First-principles data

Crystal, System, Functional, Remark, Result
bilayer of boron phosphide on WSSe (S-W-Se from the bottom) with its upper layer shifted 1/6 of the cell's long diagonal from AbA Ac stacking, "sites lettered from the bottom, anions in capitals, strained to a common lattice, AbA Ba is at 1/3", r2SCAN+rVV10, not checked against measurements, ΔE w.r.t. AbA Ba stacking 12.93 meV per unit cell; interlayer distance between facing atomic planes 3.751 Å; electrostatic potential jump from the vacuum below to the vacuum above 774.1 mV
a bilayer of boron phosphide on MoSSe (Se-Mo-S from the bottom) midway between AbA Ba and AbA Cb stacking, "sites lettered from the bottom, anions in capitals, strained to a common lattice", HSE06-D3(BJ) on r2SCAN+rVV10 geometries, "not checked against measurements; sensitive to the layer spacing, which this method didn't relax", ΔE w.r.t. AbA Ba stacking -5.49 meV per unit cell